Computed values

Mg in place of one Si atom in the top plane of the Si/Ti-terminated C54-TiSi2(131) surface, axes a < b < c, Mg relaxes off the site | r2SCAN+rVV10 on rescaled rev-vdW-DF2 geometries (remark: the same calculation in rev-vdW-DF2 missed its lab check on pure metals) | reaction energy ΔE for host + Mg(s) → Mg-substituted host + Si(s) 0.71 eV | impurity segregation energy, E(this site) − E(same site type 4.6 Å deep) -0.88 eV
Ga in place of one Si atom in the top plane of the Mo/Si-terminated tetragonal MoSi2(110) surface | r2SCAN+rVV10 on rescaled rev-vdW-DF2 geometries (remark: the same calculation in rev-vdW-DF2 missed its lab check on pure metals) | E_subst for Ga replacing Si, with μ(Ga) = E(GaH3, gas) − (3/2)E(H2, gas) and μ(Si) = E(solid Si) per atom -1.51 eV | impurity segregation energy, E(this site) − E(same site type 4.5 Å deep) -0.54 eV
Nb substituting for one Rh atom at a depth of 1.8 Å in Rh(100) | r2SCAN+rVV10 on rescaled rev-vdW-DF2 geometries (remark: the same calculation in rev-vdW-DF2 missed its lab check on pure metals) | reaction energy ΔE for host + Nb(s) → Nb-substituted host + Rh(s) -2.31 eV | impurity segregation energy, E(this site) − E(same site type 3.7 Å deep) -0.56 eV
Pt_Ti in TiSi(210) (Si/Ti-terminated, site depth 0.8 Å), cell axes ordered b < c < a | BEEF-vdW on rescaled rev-vdW-DF2 geometries (remark: the same calculation in rev-vdW-DF2 missed its lab check on pure metals) | reaction energy ΔE for host + Pt(s) → Pt-substituted host + Ti(s) 0.62 eV | impurity segregation energy, E(this site) − E(same site type 5.1 Å deep) -1.11 eV
I in place of one Ta atom 3.3 Å below the N-terminated ε-TaN(10-11) surface | RPBE on rescaled rev-vdW-DF2 geometries (remark: the same calculation in rev-vdW-DF2 missed its lab check on pure metals) | ΔE for host + HI(g) → host with I replacing one Ta + ½ H2(g) + Ta(s) 7.90 eV
amorphous Ru37Ta37N26 with one Ru atom replaced by La, averaged over sites | r2SCAN (remark: not checked against measurements; a learned potential made the glass; only 2 sites gave a value) | substitutional formation energy referenced to bulk La and bulk Ru 1.87 eV
one Ir atom filling a single Co vacancy 0.1 Å beneath the Co/Si-terminated (100) facet of CoSi | r2SCAN+rVV10 on rescaled rev-vdW-DF2 geometries (remark: the same calculation in rev-vdW-DF2 missed its lab check on pure metals; the slab may have a lower magnetic state; the clean slab may be magnetic) | Ir-for-Co substitutional energy E_subst (reference states: pure solid Ir, pure ferromagnetic solid Co) -0.61 eV
amorphous Hf41Si11N48 with one Hf atom replaced by Zr, averaged over sites | r2SCAN (remark: not checked against measurements; a learned potential made the glass) | substitutional formation energy referenced to bulk Zr and bulk Hf -0.07 eV
Ni substituting for one Ru atom at a depth of 2.3 Å in Ru(10-11) | r2SCAN+rVV10 on rescaled rev-vdW-DF2 geometries (remark: the same calculation in rev-vdW-DF2 missed its lab check on pure metals) | substitution energy relative to bulk Ru and ferromagnetic bulk Ni 0.61 eV | impurity segregation energy, E(this site) − E(same site type 4.4 Å deep) 0.17 eV
substitutional Rh at a lattice site 4.0 Å below the stepped Mo(321) surface | rev-vdW-DF2 (remark: this method missed its lab check on pure metals) | reaction energy ΔE for host + Rh(s) → Rh-substituted host + Mo(s) 0.47 eV
one I atom filling a single Si vacancy 2.6 Å beneath the Si/Ti-terminated (0001) facet of Ti5Si3 | rev-vdW-DF2 (remark: this method missed its lab check on pure metals) | ΔE for host + HI(g) → host with I replacing one Si + ½ H2(g) + Si(s) 2.16 eV
Na on Cu's site in amorphous Cu50Zr50, mean over sites | RPBE on r2SCAN geometries (remark: not checked against measurements; a learned potential made the glass) | substitutional formation energy referenced to bulk Na and bulk Cu 2.43 eV